In experiments on bulk ScC (Fm-3m), the band gap is 0 eV (a metal, no gap). BLYP predicts that a (001)-oriented rocksalt ScC surface in Fm$\bar{3}$m (t$_{film}$ = 9.3 Å) has a calculated energy band gap of 0.00 eV. DFT (PBE) predicts that the Pb$_{Zr}$ defect (next to 6 N) in Zr$_{3}$CN$_{2}$ in P$\bar{3}$m1 (substitution level 1/12) has an average DOS within approximately ±0.4 eV of the Fermi level of 0.245 states/eV per atom. revTPSS gives N substituting for O (next to 1 Ta and 2 W) in TaWO4 in Cmmm (25% N) (remark: doubtful: the cell's symmetry or starting geometry may have kept it from a lower structure) an average DOS within approximately ±0.4 eV of the Fermi level of 0.503 states/eV per atom. r²SCAN+D3(BJ) gives Al4N2SbP in Pm an average DOS within approximately ±0.4 eV of the Fermi level of 0.107 states/eV per atom. DFT (r2SCAN) predicts that a (11$\bar{2}$0)-oriented In$_{2}$AsSb surface in P3m1 (t$_{film}$ = 8.9 Å) has a surface energy σ of 0.39 J/m². LDA (VWN) gives a (001) film of Co (about 14 Å thick, with Fe for the outermost Co) a total magnetic moment per atom of 1.84 Bohr magnetons per atom. r²SCAN+rVV10 predicts that a (100)-oriented Ni$_{2}$PI surface in Pmn2$_{1}$ (t$_{film}$ = 3.5 Å) has a WF of 5.11 eV. DFT (PBEsol) predicts that beta-Y2Si2O7 in C2/m (remark: doubtful) has a calculated energy band gap of 4.84 eV. PBE+D3 predicts that a sheet of GaTeCl in Pnnm (3 layers) has an electron affinity (EA) of 4.26 eV. DFT (PBE) gives a (11$\bar{2}$0)-oriented NiCoSi$_{4}$ surface in R$\bar{3}$m (t$_{film}$ = 7.5 Å) a WF of 4.97 eV. DFT (PBE) predicts that a (10$\bar{1}$0)-oriented AlTa surface in R$\bar{3}$m (t$_{film}$ = 6.7 Å) has an average DOS within approximately ±0.2 eV of the Fermi level of 0.845 states/eV per atom. DFT (PBE) gives a (001) film of SrLaI4 (about 9 Å thick, with S for the outermost I) (remark: doubtful) an average DOS within approximately ±0.2 eV of the Fermi level of 0.322 states/eV per atom. PBE+D3(BJ) predicts that the P$_{S}$ defect (site 1 of 3) in WTaS$_{3}$Se in P3m1 (16.7% P-doped) has a ⟨d⟩ from the doped site to its 3 NNs of 2.295 Å and a change in cell volume per atom of -2.773 %. DFT (PBE) predicts that Al$_{5}$GaN$_{6}$ in Cm has a length of lattice vector a of 16.34 Å, a cell length b of 3.146 Å and a c of 5.066 Å. DFT (PBEsol) predicts that the (11-20) surface of YSeH in P-6m2 (3.8 Å film) has a geometric slab thickness excluding atomic radii of 2.479 Å and a minimum distance between any two atoms of 2.099 Å. HSE06@PBE gives a (001)-oriented Li$_{2}$HOI surface in Pnma (t$_{film}$ = 6.5 Å) a calculated energy band gap of 4.91 eV. DFT (PBEsol) predicts that MoW$_{6}$ in C2/m has an average DOS within approximately ±0.2 eV of the Fermi level of 0.482 states/eV per atom, a Voigt–Reuss–Hill shear modulus of 156.2 GPa, a polycrystalline Young's modulus (Hill) of 402.7 GPa, a ν$_{VRH}$ of 0.289, an aggregate compressional wave velocity V$_{P}$ of 5.378 km s⁻¹ and a v$_{t}$ (polycrystal) of 2.931 km s⁻¹. PET-OMat-S (machine-learned potential) predicts that a neutral Co vacancy in LiCoAs in P4/nmm (24-atom cell, from the pure elements) has a formation enthalpy of 1.01 eV. DFT (r2SCAN) predicts that a neutral H interstitial in NbO in Pm-3m (24-atom cell, O-rich) has a formation enthalpy of -0.26 eV. rev-vdW-DF2 predicts that WMo3Se2Te6 in Pm has a formation energy per atom of -0.30 eV/atom. DFT (PBE) predicts that a thin film exposing the (001) face of TiSi$_{2}$ (around 9 angstroms thick, outermost titanium swapped out for hafnium) has an average DOS within approximately ±0.2 eV of the Fermi level of 0.565 states/eV per atom. DFT (PBEsol) predicts that PdSr$_{2}$O$_{3}$ in Immm has a calculated energy band gap of 0.16 eV. PBE+D3(BJ) gives BiF$_{5}$ in I4/m an average electronic part of the relative permittivity of 2.581, a long-wavelength refractive index n$_{∞}$ averaged over polarisation directions of 1.607 and a birefringence (n$_{e}$ − n$_{o}$) of 0.059. DFT (PBEsol) gives the (11-20) surface of GaAl4As3Sb2 in R3m (8.3 Å film) an electron affinity (EA) of 4.27 eV.